Simulation summary

pair of bare Pt(111) and, as its reference, amorphous HfO2 with 6.7 OH/nm², initial uptake of tetrakis(dimethylamido)hafnium with no inhibitor, precursor at 10 Pa | transition-state theory on r2SCAN+rVV10 (no better than guessing on published processes) (remark: this method missed its lab check on sticking probabilities; first steps on ideal surfaces, not a film's selectivity; one patch of a glass that a learned potential made; this approach missed its lab check on selectivity; uptake on Pt(111) may be too high) | log10 of the uptake rate ratio of Pt(111) to HfO2 at 150 °C 0.0 | log10 of the uptake rate ratio of Pt(111) to HfO2 at 250 °C 0.0 | log10 of the uptake rate ratio of Pt(111) to HfO2 at 350 °C 0.0